DFT results

- Rb$_2$AgAuSe$_2$ (space group P$\bar{6}$m2): DFT-r2SCAN (remark: without LO-TO splitting) ω$_{max}$(Γ) 151 1/cm
- K$_2$AcSbSe$_4$ (space group P2/m): DFT-PBEsol V/N 31.1 Å³ per atom
- Mg$_3$BeS$_2$Se$_2$ (space group R3m): DFT-PBEsol V/N 22.1 Å³ per atom
- V$_4$ReMo$_3$ (space group Fmmm): rev-vdW-DF2 density of states within about 0.2 eV of the Fermi energy 0.651 states/eV per atom
- La$_3$Al$_2$ (space group Immm), constrained to the La$_3$In$_2$ lattice: DFT-r2SCAN density of states within about 0.2 eV of the Fermi energy 0.794 states/eV per atom, ħω_p (directional average) 2.782 eV, direction-averaged resistivity scaling figure of merit (ρ$_{0λ}$) 24.52 10⁻¹⁶ Ω m²
- MgZnGa (space group I4mm): DFT-PBEsol ρ × λ parallel to the c axis 9.073 10⁻¹⁶ Ω m²
- CsBrF2 (space group R-3m): PET-MAD-S 1.6 (machine-learned potential) (remark: doubtful: it relaxed to a cell whose proportions differ from the given one's by over 8%) formation energy -1.97 eV/atom
- Ga$_5$Al$_2$P$_3$Sb$_4$ (space group R3m), P = 6 GPa: DFT-HSE06 V/N 23.3 Å³ per atom
- Y3Rh2Ag (space group P4/mmm), +1.5% biaxial strain in the (001) plane, other dimensions held: DFT-PBEsol (remark: without LO-TO splitting) ω$_{max}$(Γ) 191 1/cm
- WRu3Al2 (space group P4/mmm): HSE12s computed band gap 0.00 eV
- CaCdF$_4$ (space group I4$_1$/amd): SevenNet-0 (machine-learned potential) bulk elastic modulus 84 GPa
- ordered In$_{0.2}$Ga$_{0.8}$As (space group I$\bar{4}$m2): GW (G0W0@r2SCAN) computed lowest direct bandgap 1.184 eV; vs experiment: In0.2Ga0.8As (alloy, F-43m): band gap = 1.13 eV (film, 300 K, direct, epitaxial single crystal on (100) GaAs, n = 1e17 to 1e18 cm-3, electroreflectance)